Calculated properties

* near-interface Ga dangling bond with three N back-bonds at SiO2 on both polar faces of GaN, 0.7 Å into the GaN from interface 1, the Ga face, (0001), of GaN against SiO2, total charge 0, reaction: Ga• + H2S → Ga-SH + H: HSE06 + transition-state theory with a kT/h prefactor (remark: one path at one site in one model; the dangling bond's spin starts on another atom; a route with other bond changes is lower; the released atom ends up bonded, not free; not checked against measurements) log10 of the zero-point-corrected forward rate per second (at 125 °C) -6.9, log10 of the zero-point-corrected forward rate per second (at 400 °C) 1.4, log10 of the zero-point-corrected reverse rate per second (at 125 °C) 2.2, log10 of the zero-point-corrected reverse rate per second (at 400 °C) 6.8